o-HfO2 in Pca2_1, orthorhombic, Y(Hf)–H(i) complex, charge +1, spin 1/2, about C1 symmetry, nucleus: O with 3 Hf at 2.08 to 2.18 Å and 1 Y at 3.06 Å, 2.72 Å from the atom with the most spin / r2SCAN on HSE06 geometries (remark: the electron may be partly the host's own; in a test radical the isotropic part was over 25% off the all-electron value) / isotropic ¹⁷O hyperfine coupling a: -11.7 MHz / axial ¹⁷O hyperfine coupling b (A∥ = a + 2b): -11.5 MHz
α-Al2O3 in R-3c, rhombohedral, C(O)–Mg(Al) complex, charge -1, spin 1, about C1 symmetry, nucleus: O with 4 Al at 1.85 to 2.00 Å, 2.66 Å from the atom with the most spin / PBEsol on HSE06 geometries / isotropic ¹⁷O hyperfine coupling a: -9.07 MHz / axial ¹⁷O hyperfine coupling b (A∥ = a + 2b): -4.10 MHz / quadrupole coupling eQVzz/h of ¹⁷O: 2.37 MHz / net spin on the atom (in its Voronoi cell): 0.051 electrons
monoclinic ZrO2, Pt(Zr), charge -1, spin 1/2, about C1 symmetry, nucleus: O with 1 Pt at 1.98 Å and 2 Zr at 2.02 to 2.15 Å, 1.98 Å from the atom with the most spin / PBEsol on HSE06 geometries (remark: this charge is never the stable one) / isotropic ¹⁷O hyperfine coupling a: -6.90 MHz / axial ¹⁷O hyperfine coupling b (A∥ = a + 2b): -2.28 MHz / quadrupole coupling eQVzz/h of ¹⁷O: -5.54 MHz / net spin on the atom (in its Voronoi cell): 0.014 electrons